Calculated properties

* Nb4B2SnSe (P-6m2, No. 187): MACE-MPA-0 (machine-learned potential) GH 80.64 GPa, aggregate Young's modulus Y (VRH) 203.6 GPa, elastic tensor component C11 238.5 GPa, elastic tensor component C12 65.35 GPa, elastic tensor component C13 107.8 GPa, elastic tensor component C33 257.4 GPa
* Au3AgIn3Sb2 (gold silver indium antimonide) (C222, No. 21): vdW-DF-cx (remark: doubtful: it includes the strain energy of another functional's geometry) heat of formation 0.00 eV/atom
* AuRhSe2 (gold rhodium selenide) (P63/mmc, No. 194), +4.5% shear strain between [0001] and [11-20]: LC-ωPBE calculated band gap 5.05 eV
* C2H7N3O2 (P-1), +2.4% biaxial strain in the (010) plane, other dimensions held: HSE06+D3 CBM effective mass 3.47 m_0
* Ga4AlPN6 (R3, No. 146): PET-OMat-S+D3(BJ) (machine-learned potential) (remark: without LO-TO splitting) ω_max(Γ) 998 cm⁻¹
* Ti3SnO8 (titanium tin oxide) (P2, No. 3), +0.75% uniaxial strain along [100]: LDA calculated Eg (direct) 2.405 eV
* Fe-Mo compound Fe3Mo (Pm-3n, No. 223), on the lattice of CrFe3: LAK (remark: doubtful) electronic density of states near the Fermi level (within about 0.2 eV) 0.228 states/eV per atom, spin polarization ratio near the Fermi energy -66.54 %, largest on-site spin moment 2.666 μ_B
* Ca-Co compound Ca8Co (Fm-3m, No. 225): PBEsol V/N 36.3 Å3/atom
* PdTe (palladium telluride) (Fm-3m, No. 225), +0.5% biaxial strain in the (001) plane: PET-OMat-S (machine-learned potential) total energy per atom referenced to zero strain 0.765 meV/atom, average in-plane normal stress (+ tensile, − compressive) 1.069 GPa
* GeSi5 (P-3m1), -1% uniaxial strain along [0001]: r2SCAN CBM effective mass 0.28 m_0
* Mg2ZrSnN4 (P2/m): LAK calculated Eg (direct) 2.441 eV
* ScCoTiSi2 (scandium cobalt titanium silicide) (C2/m, No. 12): PET-OMat-S (machine-learned potential) heat of formation -0.78 eV/atom
* GaAl3As4 (R3m), -2% biaxial strain in the (0001) plane: GFN1-xTB (tight binding) total energy per atom referenced to zero strain 7.528 meV/atom, average in-plane normal stress (+ tensile, − compressive) -2.786 GPa
* BeSnPBi (Cc, No. 9): r2SCAN avg. NN distance at the Bi site (2 neighbors) 2.564 Å
* CsBiSSe (R3m, No. 160), -0.8% biaxial strain in the (0001) plane: LDA CBM effective mass 0.19 m_0
* Au-Pd-In compound AuPd4In (Cmmm, No. 65): PBEsol Debye temperature (elastic) 266.3 K
* VPt3Zn2 (P4/mmm), +0.8% biaxial strain in the (001) plane: PBEsol calculated band gap 0.00 eV
* LiAlSe2 (lithium aluminum selenide) (I-42d, No. 122): PBEsol V/N 22.9 Å3/atom
* Si (C2/m, No. 12), +3.6% biaxial strain in the (010) plane, other dimensions held: LDA calculated Eg (direct) 0.934 eV [experiment: unstrained Si (phase not stated): smallest direct gap 3.4 eV (4.2 K, at the Γ point)]
* Cd2Sn4Se5Te (P3m1): PET-OMAD-S (machine-learned potential) V/N 25.7 Å3/atom
* SnSb2O6 (C2/c): PBEsol V/N 12.8 Å3/atom
* Ga2Al4Sb3As3 (P3m1, No. 156): PBEsol heat of formation -0.22 eV/atom
* Y3NbO7 (yttrium niobium oxide) (Pnma, No. 62): r2SCAN mh* (harmonic average over directions) 2.945 m_0, GH 79.21 GPa, aggregate Young's modulus Y (VRH) 199.7 GPa, Poisson's ratio νH in the Hill approximation 0.261, polycrystalline P-wave velocity 6.745 km s⁻¹ [experiment: Y3NbO7 (Fm-3m): Young's modulus 236 GPa]
* K2O (R-3m): MACE-MPA-0+D3(BJ) (machine-learned potential) heat of formation -1.17 eV/atom [experiment: K2O (crIII): formation enthalpy -361.7 kJ/mol (298.15 K)]
* AuRhO2 (R-3m), +1.8% shear strain between [1-100] and [0001]: mBJ strong-absorption edge at α = 10 × 10⁴ cm⁻¹ 1.915 eV, reflectance at 589 nm 36.66 %, RI at 589 nm 3.791, Im(ñ) at 589 nm 0.993, RI at 193 nm 1.809, Im(ñ) at 193 nm 1.039
* C2H2N6O4 (P21/c, No. 14), at 2 GPa: r2SCAN+D3(BJ) (remark: without LO-TO splitting) ω_max(Γ) 3206 cm⁻¹
* CdF2 (Pnma), +1% biaxial strain in the (010) plane: BEEF-vdW CBM effective mass 0.36 m_0 [experiment: unstrained CdF2 (Fm-3m): electron mass 0.4 m_e]
* Ga8Te5Se3 (Pm, No. 6), Pm order with 36% unlike pairs: PET-OMat-S+D3(BJ) (machine-learned potential) GH 16.63 GPa, aggregate Young's modulus Y (VRH) 41.51 GPa, Poisson's ratio νH in the Hill approximation 0.248
* C4H6N2Te2Ge (Pmmn, No. 59): HSE06+D3(BJ) calculated Eg (direct) 3.609 eV
* Sr2PbSb2 (strontium lead antimonide) (Cmc21, No. 36): MACE-MPA-0 (machine-learned potential) V/N 36.4 Å3/atom
* Sr4TiGeO8 (Cmmm, No. 65): MACE-MPA-0 (machine-learned potential) lowest q = 0 optical phonon frequency ν_opt (minus sign if imaginary) 104.0 cm⁻¹
* BaPbMnO4 (barium lead manganese oxide) (Fmm2, No. 42), on the lattice of BaCaMnO4: PBEsol+DMFT calculated band gap 0.94 eV